Computed values

With r²SCAN, we obtain for triclinic Ag3HgVO4 (silver mercury vanadium oxide) (space group P1, No. 1) a density of 7.66 g cm⁻³, a formation energy ΔEcp relative to the most competing phases of -41 meV/atom and an atomisation energy per atom of 3.97 eV atom⁻¹.